r2SCAN+rVV10 gives amorphous Bi58Nb42 oxide (remark: a learned potential made the glass) a harmonic lattice specific heat C<sub>V</sub> at 500 K of 0.347 kJ/(kg K) and a harmonic lattice specific heat C<sub>V</sub> at 600 K of 0.357 kJ/(kg K).

HSE06 predicts that a tellurium substitutional on hafnium (Te<sub>Hf</sub>) in amorphous HfSiO<sub>4</sub> (site-averaged) (remark: this method failed its lab check; a learned potential made the glass) has a (2+/0) charge transition level above the VBM of 1.12 eV and a (2+/0) charge transition level below the CBM of 4.82 eV.

r2SCAN with HSE06's shift gives amorphous GeSbTe (atomic ratio Ge:Sb:Te = 39:20:41) (remark: a learned potential made the glass; this method failed a lab check: Tauc gap, between like materials) a computed E<sub>Tauc</sub> of 0.403 eV.

r2SCAN predicts that amorphous Si<sub>22.8</sub>Ca<sub>15.8</sub>O<sub>61.4</sub> (remark: a learned potential made the glass) has a static dielectric constant of 7.675.

a learned potential gives amorphous Si50Al24Sc17Y9 oxynitride with 29% N a density (d) of 3.174 g/cc, a number of atoms per unit volume of 80.906 atoms/nm³ and a mean cation coordination number of 4.573.

r2SCAN predicts that MoWNiSi glass (atomic ratio Mo:W:Ni:Si = 38:18:13:31) (remark: a learned potential made the glass) has a mass per unit volume of 9.996 g/cc, an average coordination number of 12.183, a mean bond length ⟨d⟩ of 2.733 Å and a formation energy per atom of -0.073 eV atom⁻¹.

r2SCAN predicts that CoFeHf glass (atomic ratio Co:Fe:Hf = 67:21:12) (remark: a learned potential made the glass; some cells are partly ordered) has a volumetric mass density of 9.78 g/cc.

r2SCAN predicts that Cu<sub>3</sub>La glass (remark: a learned potential made the glass) has a harmonic lattice specific heat C<sub>V</sub> at 500 K of 0.299 kJ/(kg K) and a harmonic lattice specific heat C<sub>V</sub> at 600 K of 0.300 kJ/(kg K).

r2SCAN+rVV10 predicts that amorphous GeSeS (atomic ratio Ge:Se:S = 14:36:50) (remark: a learned potential made the glass) has a volumetric mass density of 3.17 g/cc.

r2SCAN with HSE06's shift predicts that amorphous Hf<sub>19.7</sub>Zr<sub>13.7</sub>O<sub>66.7</sub> (remark: a learned potential made the glass) has a computed E<sub>Tauc</sub> of 5.221 eV and a n at 633 nm of 2.133.

HSE06 gives a ruthenium substitutional on indium (Ru<sub>In</sub>) in amorphous InGaZnO<sub>4</sub> (remark: this method missed its lab check; a learned potential made the glass; only 2 of 6 sites gave a value) a σ of the vertical level E − E<sub>V</sub> over sites, q = +2 → +3 of 0.14 eV.

r2SCAN+rVV10 predicts that amorphous Al–Hf–O–N (30 at.% Al, 9 at.% Hf, 57.4 at.% O and 3.7 at.% N) (remark: a learned potential made the glass) has a mass per unit volume of 5.023 g/cc, a Young modulus of 164.295 GPa, a mean cation coordination number of 5.009, a mean bond length ⟨d⟩ of 1.905 Å and a formation energy per atom of -3.215 eV atom⁻¹.

r2SCAN gives FeNiP glass (atomic ratio Fe:Ni:P = 60:15:25) (remark: a learned potential made the glass) a harmonic lattice specific heat C<sub>V</sub> at 500 K of 0.478 kJ/(kg K) and a harmonic lattice specific heat C<sub>V</sub> at 600 K of 0.484 kJ/(kg K).

r2SCAN gives amorphous Co79Hf16Ta5 (remark: a learned potential made the glass) a volumetric mass density of 11.0 g/cc.

r2SCAN predicts that amorphous Zr50B31Al19 (remark: a learned potential made the glass) has a harmonic lattice specific heat C<sub>V</sub> at 500 K of 0.428 kJ/(kg K) and a harmonic lattice specific heat C<sub>V</sub> at 600 K of 0.437 kJ/(kg K).

r2SCAN+rVV10 predicts that amorphous SiSe<sub>3</sub> (remark: a learned potential made the glass; its conductivities tend to be high) has a Cahill minimum lattice thermal conductivity at 300 K of 0.24 W/m-K, a Cahill minimum lattice thermal conductivity κ<sub>min</sub> at high temperature of 0.24 W/m-K, a P-wave velocity V<sub>P</sub> of 2.04 km s⁻¹ and a transverse speed of sound of 1.10 km s⁻¹.